At the r²SCAN+rVV10 level, Sn2STe3 in P-3m1 (on the lattice of Mo2STe3) (remark: without LO-TO splitting) shows a highest optical phonon frequency at Γ of 373 cm^-1.

At the DFT-r2SCAN level, K2NbBiO6 in Fm-3m (remark: without LO-TO splitting) shows a highest optical phonon frequency at Γ of 816 cm^-1.

According to DFT-r2SCAN, WNbC2 in R3m (remark: without LO-TO splitting) has a highest optical phonon frequency at Γ of 716 cm^-1.

At the DFT-PBEsol level, ZrNiSi in Pnma (remark: without LO-TO splitting) shows a highest optical phonon frequency at Γ of 402 cm^-1.